First-principles data

[HSE06 hybrid DFT] TaNbO5 in P21/m, #11: theoretical smallest direct gap = 4.336 eV